Simulation summary

With hybrid DFT (HSE06), we obtain for a (10-10)-oriented slab of Zr6PdSe2 (about 13 Å thick, orientation given in the ordered crystal's axes, with titanium in place of the outermost zirconium) a magnetic moment of 0.3 Bohr magnetons per atom.

With PBEsol+SOC, we obtain for the (100) surface of FeHgO (C2/m) (4.3 Å film) a magnetic moment of 1.0 Bohr magnetons per atom.

With hybrid DFT (HSE06), we obtain for a (001) slab of tetragonal VAu8 (I4/mmm) (6.0 Å thin film) (remark: not the ground state) a magnetic moment of 0.3 Bohr magnetons per atom.

Calculations on the (10-10) surface of Co5Al (P-62m) (14.9 Å film) with DFT (PBEsol) yield a magnetic moment of 1.2 Bohr magnetons per atom.

Calculations on KNdS2 (R-3m) with PBEsol+SOC yield a magnetic moment of 0.7 Bohr magnetons per atom.

Calculations on Mn2ZnO6 (P-31m) with vdW-DF-cx yield a magnetic moment of 0.4 Bohr magnetons per atom.

With r2SCAN+rVV10, we obtain for a (110) slab of cubic ScIrCoSn (F-43m) (8.9 Å thin film) a magnetic moment of 0.3 Bohr magnetons per atom.

Calculations on MnNi2Al3 (P4/mmm) with DFT (PBEsol) yield a magnetic moment of 0.3 Bohr magnetons per atom.